r2SCAN+rVV10 run on low-cristobalite SiO2(101) (single-silanol coverage: 4.9 nm⁻²), band of the bend of OH bonded to Si (mixed with the Si-O stretch of O bonded to Hf and Si; the higher in wavenumber of 2 such; one mode per cell) at the reacting site before the step O-Hf(C5H5)(OH)2* + H2O → O-Hf(OH)3* + CpH (earlier: HfCp(NMe2)3 binds at O-H and loses NMe2 as HNMe2, then H2O replaces the grafted group's NMe2 with OH, releasing HNMe2 (twice)), computational cell 1.6 nm² in area (remark: not checked against measurements) finished: surface-normal component of the infrared intensity per cell = 240 km/mol